Formula & Symmetry & System & Theory & Remark & net magnetic moment μ [μB/atom] \\
\hline
tetragonal Cs$_{2}$VBr$_{4}$I$_{2}$ & I4/mmm & - & r2SCAN & doubtful: the cells may be in different spin or electronic states, so their differences needn't come from the stated change & 0.11 \\
AgRu & P4/mmm & - & WC & doubtful & 0.00 \\
FeZnPb2O6 & R3 & +3% uniaxial strain along [0001] & r2SCAN & - & 0.22 \\
tetragonal MnRh$_{2}$Cd$_{4}$ & P4/mmm & on the lattice of MnRh2Ga4 & LDA & - & 0.00 \\
trigonal Ba$_{3}$Ta$_{2}$CrO$_{9}$ & P$\bar{3}$m1 & +2% uniaxial strain along [0001] & r²SCAN-L & - & 0.13 \\
tetragonal CaRhCoP$_{2}$ & I$\bar{4}$m2 & +1.5% biaxial strain in the (100) plane, other dimensions held & PBEsol & - & 0.14 \\
tetragonal NpCuSbO & P4/nmm & - & PBEsol+SOC & - & 0.72 \\
rhombohedral MoAgCl$_{6}$ & R$\bar{3}$ & +2% uniaxial strain along [1-100] & AM05 & - & 0.12 \\